DFT results

r2SCAN+rVV10 run on F-covered α-cristobalite SiO₂(101), 4.9 F per nm², ligand transfer F* + Si(CH3)3(OCH3) → OCH3* + SiF(CH3)3, which hands OCH3 to a top Si atom (originally bonded to 3 O and 1 F), 1.63 nm² supercell finished: Bader charge of the reacting F atom in the activated complex = -0.89 e, Bader charge of the reacting O atom in the activated complex = -1.43 e